Simulation summary

Task: estimate the GGA-PBE result for trigonal CsHgCl3 [P3221, No. 154].
Answer: E_f -1.25 eV per atom

Q: What does r2SCAN+rVV10 give for trigonal Cs3YV2O8 [P-3m1, No. 164]?
A: The E_f is -2.84 eV per atom.

Q: What does r²SCAN give for Ti2WAl [Cmcm]?
A: The E_f is -0.29 eV per atom.

Q: What does GGA-PBE give for monoclinic FeTaO4 [P2/c, No. 13]?
A: The E_f is -2.15 eV per atom.

Task: estimate the r2SCAN+rVV10 result for tetragonal Be2NI [P-421m, No. 113].
Answer: E_f -0.83 eV per atom

Q: What does r²SCAN give for monoclinic Mo2AlSi3 [C2, No. 5]?
A: The E_f is -0.41 eV per atom.

As measured, GdAs (Fm-3m) has a formation enthalpy of -74.4 kcal/mol (NaCl structure).
Task: estimate the r2SCAN+rVV10 result for rock-salt GdAs.
Answer: E_f -1.76 eV per atom

Task: estimate the r2SCAN+rVV10 result for monoclinic Fr2CsScCl6 [P21/c, No. 14].
Answer: E_f -2.43 eV per atom

Q: What does GGA-PBE give for monoclinic LiAg2TaO4 [C2/c, No. 15]?
A: The E_f is -1.72 eV per atom.

Task: estimate the r²SCAN result for HfFeH6 [F-43m].
Answer: E_f -0.29 eV per atom

Task: estimate the GGA-PBE result for orthorhombic VCr2Si6 [C222, No. 21].
Answer: E_f -0.39 eV per atom

Q: What does r²SCAN give for cubic ordered KTa0.75Nb0.25O3 [Im-3m, No. 229]?
A: The E_f is -2.89 eV per atom.

Task: estimate the r²SCAN result for Ca5Ru9Si4 [R-3m].
Answer: E_f -0.30 eV per atom

Task: estimate the r2SCAN+rVV10 result for monoclinic Cs3InCl6 [P21/c, No. 14].
Answer: E_f -2.04 eV per atom

Task: estimate the r²SCAN result for MgCrV2O6 [R3].
Answer: E_f -2.65 eV per atom

Q: What does LDA give for monoclinic NaSr2Cd2Bi4 [C2/m, No. 12]?
A: The E_f is -0.51 eV per atom.

Task: estimate the GGA-PBE result for monoclinic Na2Cu2TiS4 [Cm, No. 8].
Answer: E_f -0.98 eV per atom

Task: estimate the r²SCAN result for NaBaTa2O6 [P4/mmm].
Answer: E_f -3.02 eV per atom

Task: estimate the GGA-PBE result for MoAl5 [R-3c].
Answer: E_f -0.23 eV per atom

Q: What does r2SCAN+U+rVV10 give for K3LiNiCl6 [R-3m]?
A: The E_f is -1.84 eV per atom.

Task: estimate the r2SCAN+U result for Cs7Mn2F11 [I4/mmm].
Answer: E_f -2.95 eV per atom

Q: What does r²SCAN give for monoclinic Ac4Cu3IrO12 [P2/m, No. 10]?
A: The E_f is -2.28 eV per atom.

Q: What does r2SCAN+rVV10 give for tetragonal RuOCl3 [P42/mnm, No. 136]?
A: The E_f is -0.81 eV per atom.

Q: What does r²SCAN give for orthorhombic V4C2N [Pnma, No. 62]?
A: The E_f is -0.75 eV per atom.